RPBE run on a Si dangling bond (backed by two Si and one O) near the interface of HfO2 on Si(001), 0.4 Å into the Si from interface 1, the upper (001) face of Si against HfO2, total charge 0, reaction: Si-F + H2O → Si-OH + HF (remark: one path at one site in one model; an end point may not be fully relaxed; not checked against measurements) finished: reactant-state energy measured from the neutral passivated site and a gas-phase H₂O molecule at infinite separation = 0.89 eV, ΔE of the final state (reference: passivated site alone at q = 0 and free H₂O) = 1.39 eV
r2SCAN run on interface between SiO₂ and Si(001), Si dangling bond (backed by three Si, a centre of the Pb family) near the interface, 0.9 Å into the Si from interface 1, total charge 0, reaction: Si-H + H2O → Si-OH + H2 (remark: one path at one site in one model; the reactants have a lower arrangement; not checked against measurements) finished: reactant-state energy measured from the neutral passivated site and a gas-phase H₂O molecule at infinite separation = 0.18 eV
HISS run on gallium dangling bond back-bonded to three nitrogen atoms near the interface of HfO₂ with the (0001) surface of GaN, 0.7 Å into the GaN from interface 1, the Ga face, (0001), of GaN against HfO2, total charge 0, reaction: Ga-H + H2O → Ga-OH + H2 (remark: one path at one site in one model; not checked against measurements) finished: reactant-state energy measured from the neutral passivated site and a gas-phase H₂O molecule at infinite separation = -0.09 eV, energy of the activated complex (ref. charge-neutral passivated site alone and free H₂O) = 1.38 eV, ΔE of the final state (reference: passivated site alone at q = 0 and free H₂O) = -0.11 eV
HSE06 run on As dangling bond (back-bonded to two Ga and one Al) near the Al₂O₃/As-terminated GaAs(001) interface, 1.0 Å into the GaAs from interface 2, the lower As-terminated (001) face of GaAs against Al2O3, total charge 0, reaction: As-H + H2O → As-OH + H2 (remark: one path at one site in one model; not checked against measurements) finished: reactant-state energy measured from the neutral passivated site and a gas-phase H₂O molecule at infinite separation = 0.17 eV, ΔE of the final state (reference: passivated site alone at q = 0 and free H₂O) = 0.00 eV
r2SCAN+rVV10 run on a Si dangling bond (backed by three Si) near the interface of HfSiO4 on Si(001), 0.5 Å into the Si from interface 2, the lower (001) face of Si against HfSiO4, total charge 0, reaction: Si-H + H2O → Si-OH + H2 (remark: one path at one site in one model; not checked against measurements) finished: reactant-state energy measured from the neutral passivated site and a gas-phase H₂O molecule at infinite separation = -0.38 eV, energy of the activated complex (ref. charge-neutral passivated site alone and free H₂O) = 0.93 eV, ΔE of the final state (reference: passivated site alone at q = 0 and free H₂O) = -0.79 eV